First-principles data

ScTeI7 [P21/c] / r2SCAN+rVV10 / density 4.88 g/cc / signed distance to the hull of all other phases (positive above) 12 meV per atom / E_coh 2.58 eV per atom
V2NiCu [#11] / r²SCAN / density 7.67 g/cc / signed distance to the hull of all other phases (positive above) 39 meV per atom / E_coh 4.57 eV per atom / total DOS at the Fermi energy 0.77 per eV per atom
LuVGe [#139] / r²SCAN / density 8.58 g/cc / signed distance to the hull of all other phases (positive above) 6 meV per atom / E_coh 4.97 eV per atom / total DOS at the Fermi energy 0.38 per eV per atom
SrRu2O4 [#11] / r²SCAN / density 6.53 g/cc / signed distance to the hull of all other phases (positive above) 134 meV per atom / E_coh 5.27 eV per atom
SrCaSc2O5 [Cmcm] / r²SCAN / density 4.24 g/cc / signed distance to the hull of all other phases (positive above) 35 meV per atom / E_coh 6.42 eV per atom
MnRhZnAl2 [#107] / r²SCAN / density 6.73 g/cc / E_coh 4.00 eV per atom / total DOS at the Fermi energy 0.197 per eV per atom
Li3MgFe4As4 [#25] / r²SCAN / density 4.97 g/cc / signed distance to the hull of all other phases (positive above) 15 meV per atom / E_coh 3.52 eV per atom
TiTa2O7 [Pnna] / r2SCAN+rVV10 / density 7.62 g/cc / signed distance to the hull of all other phases (positive above) 31 meV per atom / E_coh 7.33 eV per atom